Calculated properties

Rh4Sn3Pb5 (space group P-43m) by r²SCAN-L (remark: doubtful) -> ΔH$_{mix}$ relative to RhSn$_2$ (Fm$\bar{3}$m) and RhPb$_2$ (Fm$\bar{3}$m) 21.43 meV per atom